DFT results

Cd3Sn4HgTe8 (C2/m), In substituting for Sn (site 1 of 2), 1 in 8; LDA (remark: doubtful: it includes the strain energy of another functional's geometry); substitution energy -0.30 eV
O<sub>8</sub>SiSn<sub>6</sub> (I-4m2), Ti<sub>Sn</sub>, 1 out of 12; r2SCAN+D3(BJ); substitution energy -0.89 eV
CdTe (cadmium telluride), Ge<sub>Cd</sub>, 1 out of 16; HSE06 (remark: doubtful: it includes the strain energy of another functional's geometry); substitution energy 1.81 eV
C<sub>2</sub>SiTi<sub>3</sub> MAX phase, Pd<sub>Si</sub>, 1 out of 8; SCAN+rVV10 (remark: doubtful: it includes the strain energy of another functional's geometry); substitution energy 0.70 eV
AsIn<sub>4</sub>P<sub>2</sub>Sb (I-42m), Si<sub>As</sub>, 1 out of 4; PBEsol+D3 (remark: doubtful: it includes the strain energy of another functional's geometry); substitution energy 1.33 eV
Cu<sub>2</sub>O<sub>2</sub>Sr (I4<sub>1</sub>/amd), Pt<sub>Cu</sub>, 1 out of 12; r2SCAN+rVV10 (remark: doubtful: it includes the strain energy of another functional's geometry); substitution energy 1.05 eV
C<sub>3</sub>NNb<sub>6</sub> (R3), P<sub>C</sub> (site 1 of 3), 1 out of 12; PBEsol; substitution energy 1.04 eV
CGe<sub>6</sub>Si<sub>5</sub> (Pm), Al<sub>Si</sub> (site 2 of 5), 1 out of 10; r2SCAN; substitution energy 0.77 eV